Simulation summary

Al$_{2}$BP$_{3}$ in Imm2
functional: SevenNet-0+D3(BJ) (machine-learned potential)
atomic volume: 17.0 Å³/atom

Ti$_{2}$Mg$_{2}$SrO$_{7}$ in Cm
functional: PBEsol
atomic volume: 11.3 Å³/atom

PbCaOPo in P4/nmm
functional: HSE06
atomic volume: 26.5 Å³/atom

Ta$_{4}$WCrZr$_{2}$C$_{8}$ in P$\bar{1}$
functional: PBEsol
remark: doubtful: it relaxed to a cell whose proportions differ from the given one's by over 8%
atomic volume: 11.0 Å³/atom